Calculated properties

r²SCAN + T-matrix and Boltzmann transport predicts that a F-for-C substitution in 3C-SiC (F-43m, cubic) (defect charge +2, spin moment 1 μB, 1×10²⁰ defects per cm³, phonon-electron scattering not included) (remark: this method missed its lab check on dopants that give free carriers; leaves out scattering by the defect's spin or reorientation; may not be converged in the phonon mesh; rough, as an atom is too loosely held to be harmonic) has a phonon thermal conductivity at 300 K with the defect's mass mismatch but unchanged force constants of 487 W m-1 K-1.
HSE06 hybrid DFT gives Cd at a substitutional site in diamond (C) (charge -1, spin 1/2, about C3v symmetry, nucleus: C with 4 C at 1.49 to 1.56 Å, 1.49 Å from the atom with the most spin, mean of 3 alike) a ¹³C hyperfine A-tensor eigenvalue closest to zero of -17.8 MHz, a principal ¹³C hyperfine coupling constant of intermediate magnitude of -19.9 MHz, a ¹³C hyperfine principal value Azz (largest in magnitude) of -21.7 MHz and a core spin-polarisation contribution to the ¹³C Fermi contact term of 1.65 MHz.